With GGA-PBEsol, we obtain for InScMn2O6 (P-3m1) a volume of 11.2 Å³ per atom.
With GGA-PBE, we obtain for ordered CrP0.5As0.5 (P-6m2) (3 GPa) a total magnetic moment per atom of 1.04 μB/atom.
Calculations on MnFeGa2 (P4/mmm) with PET-OMat-S (machine-learned potential) (remark: without LO-TO splitting) yield a highest phonon wavenumber at q = 0 (without LO–TO splitting) of 258 cm⁻¹.
With MACE-MPA-0 (machine-learned potential), we obtain for Al6C3O2 (R-3m) a frequency of the lowest Γ-point optical mode (negative values denote imaginary frequencies) of 85.82 cm⁻¹.